Computed values

At the r²SCAN+rVV10 level, the hafnium ruthenium arsenide Hf2Ru3As2 in R3m, #160 shows a mass density of 11.77 g/cm³, an energy above the convex hull of competing phases of 116 meV/atom, an E_coh per atom of 6.29 eV/atom and a density of states at the Fermi energy of 0.03 per eV per atom.
According to Boltzmann transport at a constant relaxation time (r²SCAN's bands fitted to HSE06's, with spin-orbit coupling), the lithium calcium antimonide Li4CaSb2 in P6_3/mmc, #194 (temperature: 600, bands: hse06, doping: 20) has a Seebeck coefficient at 600 K and a hole concentration of 10²⁰ cm⁻³ in the constant relaxation time approximation of 166 μV K⁻¹, a hole conductivity effective mass m*c (p = 10²⁰ cm⁻³, T = 600 K) of 0.49 m₀, a p-type Nv*K* at 600 K and a carrier density of 10²⁰ cm⁻³ of 2.0, a p-type power factor maximised over carrier concentration at 600 K for a 10 fs scattering time of 35.5 μW/(cm K²), a best-axis power factor S²σ at optimal hole doping at 600 K for a relaxation time of 10 fs of 87.7 μW/(cm K²) and a p-type power factor anisotropy at 600 K (best-axis peak over worst-axis value at the same doping) of 7.4.
At the r²SCAN+rVV10 level, BaSb2S4 in C2/m, #12 shows a formation energy from the elements of -0.95 eV/atom.
According to r²SCAN with independent particles and optB88-vdW's gap, at 589 nm, Sr3AsP in R-3, #148 (gap: own, wavelength: 589, thickness: 500) has an index of refraction n for 589 nm light of 3.55 and a birefringence (λ = 589 nm) of 0.046.